LDA gives a nanosheet of NbSe2Cl2 an E_vac − E_CBM of 4.36 eV.
r2SCAN predicts that Nb3NiO8 (Cm) (on the lattice of V3NiO8) (remark: doubtful: a control may not isolate what it is meant to, or may not be quite as described) has a net magnetization of 0.08 μ_B/atom.
r2SCAN gives Cr8Ir (#139) (-1.5% uniaxial strain along [001]) an atomic volume of 11.6 Å3/atom.
rigid-ion Morse (force field) predicts that Ba3MnO4 (#167) (remark: doubtful: it relaxed to a cell whose proportions differ from the given one's by over 8%) has a C44 of 24.16 GPa, a Poisson's ratio νH in the Hill approximation of 0.283, a longitudinal sound speed in the polycrystalline material of 4.087 km/s, a transverse sound velocity vt of the polycrystalline aggregate of 2.248 km/s and an elastic Debye temperature θD of 278.2 K.